C12H16AgBF4N4O2 (P-4), (111) surface, ending in N (out of CN) over 2 H (out of CH2N), half a plane of C, HF, H, C3H3, half a plane of H and CH, from the bulk band edges by HSE06 => VBM depth below vacuum 7.85 eV
TeSe2(111) surface (#12), top layer half a layer of TeSe2, then TeSe2, from the bulk band edges by HSE06 => VBM depth below vacuum 5.20 eV
Ti2Pd2InBi (I-42d), (101) surface, ending in TiBi over Pd and TiIn, from the bulk band edges by HSE06 => VBM depth below vacuum 4.34 eV
MgCdZn2Se4(110) surface (#121), top layer MgCdSe2, then Zn2Se2, from the bulk band edges by r2SCAN+rVV10 => VBM depth below vacuum 5.96 eV
LaSb5O12(01-12) surface (#166), top layer SbO3, then O, from the bulk band edges by HSE06 => VBM depth below vacuum 7.62 eV
PbZr3O7(101) surface (#11), top layer O, then PbZr, from the bulk band edges by HSE06 => VBM depth below vacuum 6.19 eV
SrCaYBiO6 (P-1), (001) surface, ending in 2 O over YBi, from the bulk band edges by r²SCAN => VBM depth below vacuum 5.96 eV
hafnium zirconate(100) surface (#65), top layer O, then HfZrO2, from the bulk band edges by HSE06 => VBM depth below vacuum 8.48 eV
Na2UF6 (P-3), (11-20) surface, ending in half a plane of F over half a plane of F and F, from the bulk band edges by r2SCAN+U => VBM depth below vacuum 6.35 eV
β-berlinite (aluminum orthophosphate), (10-10)-oriented surface, top layer half a layer of AlP, then 2 O, from the bulk band edges by r²SCAN => VBM depth below vacuum 8.28 eV
Rb2PdSe2(011) surface (#71), top layer Rb, then Se, from the bulk band edges by r2SCAN+rVV10 => VBM depth below vacuum 3.31 eV
CuZn2AlS4(110) surface (#121), top layer CuAlS2, then Zn2S2, from the bulk band edges by HSE06 => VBM depth below vacuum 6.30 eV
BaMgMnF7 (P21/c), (12-1) surface, ending in 4 F over F, from the bulk band edges by HSE06 => VBM depth below vacuum 8.38 eV
Nd2Mn3Sb4S12(01-1) surface (#2), top layer S, then S, from the bulk band edges by r²SCAN (remark: 4f levels left out) => VBM depth below vacuum 5.12 eV
barium metaantimonate(10-10) surface (#162), top layer half a layer of BaO2, then Sb, from the bulk band edges by r²SCAN => VBM depth below vacuum 6.96 eV
MgSn5Te6 (C2/m), (10-1) surface, ending in Te over MgSn5Te4, from the bulk band edges by HSE06 => VBM depth below vacuum 4.05 eV